Calculated properties

formula  space group  method  remark  Cu2CdSiS4–Cu2CdSiTe4 mixing energy (Pmn21 endmembers as reference) [meV/atom]
Cu4Cd2Si2Te5S3  P1  DFT (LDA)  doubtful: it includes the strain energy of another functional's geometry  41.64
Cu2CdSiTe3S  Pc  DFT-HSE06  -  27.69